Simulation summary

Formula & Symmetry & Method & Result & lab value \\
\hline
Rb₂VO₃ & Cmce & r²SCAN+U & mass per unit volume 3.84 g/cm^3; formation energy ΔEcp relative to the most competing phases 53 meV/atom & - \\
Y2O3 & R-3c & r²SCAN & mass per unit volume 5.15 g/cm^3; formation energy ΔEcp relative to the most competing phases 50 meV/atom; cohesive energy 7.17 eV atom⁻¹ & Y2O3 (Ia-3): cohesive energy 6.92 eV per atom; Y2O3 (cubic, Mn2O3 type, Ia-3): density 5.01 g/cm³ (X-ray cell dimensions) \\
ZnSc4N3 & P63/mmc & r²SCAN & mass per unit volume 4.39 g/cm^3; formation energy ΔEcp relative to the most competing phases 68 meV/atom; cohesive energy 5.66 eV atom⁻¹; DOS at EF 0.38 per eV per atom & - \\
Mg₂ZnS₃ & Cmc2₁ & r²SCAN & mass per unit volume 2.69 g/cm^3; formation energy ΔEcp relative to the most competing phases 24 meV/atom; cohesive energy 3.71 eV atom⁻¹ & - \\
Pt₃Bi₂S₂ & I2₁3 & r²SCAN & mass per unit volume 11.56 g/cm^3; formation energy ΔEcp relative to the most competing phases 51 meV/atom; cohesive energy 4.31 eV atom⁻¹; DOS at EF 0.19 per eV per atom & - \\
Sc₂SeS₂ & Immm & r²SCAN & mass per unit volume 3.39 g/cm^3; formation energy ΔEcp relative to the most competing phases 13 meV/atom; cohesive energy 5.41 eV atom⁻¹ & - \\
Mn2Fe3Ge & I41/amd & r²SCAN & mass per unit volume 7.84 g/cm^3; formation energy ΔEcp relative to the most competing phases 85 meV/atom; cohesive energy 4.07 eV atom⁻¹; DOS at EF 0.52 per eV per atom & - \\
PuNiIn₅ & P4/mmm & r²SCAN & mass per unit volume 9.24 g/cm^3; formation energy ΔEcp relative to the most competing phases -13 meV/atom; cohesive energy 3.20 eV atom⁻¹; DOS at EF 0.47 per eV per atom & - \\
Ag₂SiTe₂Se & Cmc2₁ & r²SCAN+rVV10 & mass per unit volume 5.74 g/cm^3; formation energy ΔEcp relative to the most competing phases 69 meV/atom; cohesive energy 3.26 eV atom⁻¹ & - \\
BaAg₂SiS₄ & I4̄2m & r²SCAN+rVV10 & mass per unit volume 4.68 g/cm^3; formation energy ΔEcp relative to the most competing phases -25 meV/atom; cohesive energy 4.28 eV atom⁻¹ & - \\
CaCuGe₂ & Cmcm & r²SCAN & mass per unit volume 5.43 g/cm^3; formation energy ΔEcp relative to the most competing phases 20 meV/atom; cohesive energy 3.88 eV atom⁻¹; DOS at EF 0.27 per eV per atom & - \\
Tm₅Pt₂ & C2/c & r²SCAN+rVV10 & mass per unit volume 11.70 g/cm^3; formation energy ΔEcp relative to the most competing phases 16 meV/atom; DOS at EF 1.04 per eV per atom & - \\
CaGa & Cmcm & optB88-vdW & mass per unit volume 3.58 g/cm^3; DOS at EF 0.47 per eV per atom & - \\
cesium hexachloropalladate(IV) (Cs₂PdCl₆) & Fm3̄m & r²SCAN+rVV10 & mass per unit volume 3.75 g/cm^3; formation energy ΔEcp relative to the most competing phases -76 meV/atom; cohesive energy 3.07 eV atom⁻¹ & - \\
Tc2Ge & I4/mmm & r²SCAN & mass per unit volume 10.68 g/cm^3; formation energy ΔEcp relative to the most competing phases 10 meV/atom; cohesive energy 5.58 eV atom⁻¹; DOS at EF 0.50 per eV per atom & - \\
V₄AlSn & Cmmm & r²SCAN & mass per unit volume 6.32 g/cm^3; formation energy ΔEcp relative to the most competing phases 31 meV/atom; cohesive energy 4.45 eV atom⁻¹; DOS at EF 0.82 per eV per atom & - \\
MgGeSb2 & I-42d & r²SCAN+rVV10 & mass per unit volume 4.55 g/cm^3; formation energy ΔEcp relative to the most competing phases 94 meV/atom; cohesive energy 2.98 eV atom⁻¹ & - \\
Mg₂Ti₅C₃ & R3̄m & r²SCAN & mass per unit volume 3.73 g/cm^3; formation energy ΔEcp relative to the most competing phases 32 meV/atom; cohesive energy 5.61 eV atom⁻¹; DOS at EF 0.48 per eV per atom & - \\
HgIn4Te3 & P2/c & r²SCAN+rVV10 & mass per unit volume 7.37 g/cm^3; formation energy ΔEcp relative to the most competing phases 42 meV/atom; cohesive energy 2.63 eV atom⁻¹; DOS at EF 0.31 per eV per atom & - \\
AlTaO4 & C2/m & r²SCAN & mass per unit volume 6.41 g/cm^3; formation energy ΔEcp relative to the most competing phases 7 meV/atom; cohesive energy 7.02 eV atom⁻¹ & AlTaO4 (alumotantite, Pbcn): density 7.47 g/cm³ \\
CaAl₄ & I4/mmm & r²SCAN & mass per unit volume 2.35 g/cm^3; formation energy ΔEcp relative to the most competing phases 1 meV/atom; cohesive energy 3.52 eV atom⁻¹; DOS at EF 0.28 per eV per atom & CaAl4 (phase not stated): density 2.33 g/cm³ (X-ray density) \\
PrCo₁₂B₆ & R3̄m & r²SCAN & mass per unit volume 8.03 g/cm^3; formation energy ΔEcp relative to the most competing phases -5 meV/atom; DOS at EF 0.54 per eV per atom & - \\
HfZrTaW₃ & R3m & r²SCAN & mass per unit volume 14.85 g/cm^3; formation energy ΔEcp relative to the most competing phases -4 meV/atom; cohesive energy 7.45 eV atom⁻¹; DOS at EF 0.45 per eV per atom & - \\
hexagonal zinc indium sulfide & P3m1 & r²SCAN+rVV10 & mass per unit volume 4.42 g/cm^3; cohesive energy 3.52 eV atom⁻¹ & ZnIn2S4 ((III)a layered polytype, R3m): density 4.42 g/cm³ \\